{"compound": "β-Si₃N₄(0001) with NH₂ and NH coverages of 6.0 and 6.0 nm⁻²", "system": "etch step (*N)2(*NH)SiCl + HCl(g) + H2O(g) → (*N)(*NH)SiCl2 + *NH + H2O(g) (HCl breaking the Si-N back bond (to *N), with H2O as the proton's relay), A_cell = 1.50 nm²", "method": "rev-vdW-DF2//r2SCAN+rVV10", "remark": "not checked against measurements; a better way to the gas may need less", "E_des of the gaseous product [eV]": 0.46}
{"compound": "the aqueous cleavage of the Ge-Si bond of GeH2(SiH3)-SiH3 (a cluster model of SiGe) by OH⁻", "system": "4 further explicit waters, etchant at 1 mol/L, an alternative to the lowest path found, associative path", "method": "PBE0-D3(BJ)/SMD//B3LYP-D4", "remark": "this method missed its lab check; ωB97M-V's barriers for Ge and SiGe are far above those from measured etch rates", "Gibbs free energy barrier at 25 °C (largest rise from the reactants or any preceding minimum) [kJ mol⁻¹]": 119.9}
{"compound": "corundum (Al₂O₃)", "system": "La at the Al position next to Mg at the Al position, charge 0, spin 1/2, about C1 symmetry, nucleus: Al with 6 O at 1.85 to 1.97 Å, 1.86 Å from the atom with the most spin", "method": "PBEsol on HSE06 geometries", "remark": "the isotropic part lacks core polarization", "isotropic hyperfine parameter a for ²⁷Al [MHz]": -9.22, "²⁷Al anisotropic hyperfine constant b (A∥ = a + 2b) [MHz]": 0.60}
{"compound": "the reaction SiH2I2* → SiH2I* + I* on Si-terminated IrSi(011) (axes b < a < c) precovered with 7.6 Si per nm²", "system": "1.57 nm² cell", "method": "RPBE//rev-vdW-DF2", "remark": "DFT didn't follow the whole path; the reactant is unbound in this method, so this means little", "barrier height from the adsorbed reactant to the transition state [eV]": 0.24}
{"compound": "amorphous In-Ga-Zn oxide (In:Ga:Zn = 3:1:1)", "system": "In atom (bonded to 6 O; 2.56 Å from the defect) at interstitial H (charge +1; as a hydroxyl; nearest metals In at 2.4 Å, Zn at 2.6 Å, In at 2.6 Å, In at 2.9 Å and Ga at 3.0 Å)", "method": "r2SCAN", "remark": "not checked against measurements; a learned potential made the glass; without the cell's charged background, about 0.2 eV higher per unit of positive charge; with the core hole its sign may differ", "In 1s binding energy shift in the initial-state approximation, relative to the In mean in the pristine film [eV]": -0.04, "initial-state In 1s core-level binding energy shift relative to the same atom in the defect-free structure [eV]": 0.15}
{"compound": "Mo(CH2CHCHCH2)3 adsorbed on Mo(110) precovered with 9.1 NH per nm²", "system": "1.75 nm² cell", "method": "RPBE//rev-vdW-DF2", "remark": "the same calculation in rev-vdW-DF2 missed its lab check on clean surfaces; an adsorbed state may be short-lived; the layer has a lower arrangement that the search missed", "ΔE_ads (negative for stable adsorption) [eV]": 0.66}
{"compound": "3C-SiC", "system": "Mn at the Si position, 3C polytype, charge -1, spin 2, about Cs symmetry, nucleus: C with 3 Si at 1.82 to 1.86 Å and 1 Mn at 2.01 Å, 2.01 Å from the atom with the most spin, mean of 2 alike", "method": "HSE06", "A(¹³C) principal value (smallest in magnitude) [MHz]": -7.79, "¹³C hyperfine principal value A_2 (intermediate in magnitude) [MHz]": -9.40, "¹³C hyperfine tensor eigenvalue with the largest absolute value [MHz]": -12.7, "core spin-polarisation contribution to the ¹³C Fermi contact term [MHz]": 1.74}
{"compound": "Hf₀.₅Zr₀.₅O₂ (polar orthorhombic Pca2₁) doped with Mg on 6.25% of the cation sublattice and charge-balanced by vacancies on 3.12% of O sites", "system": "(001) film, +2% biaxial strain, Hf₁₅Zr₁₅Mg₂O₆₂ SQS cell, homogeneous polarization switching with polar and spacer layers interchanged", "method": "HSE06 on r2SCAN+rVV10 geometries", "calculated E_gap (at the transition state) [eV]": 5.18}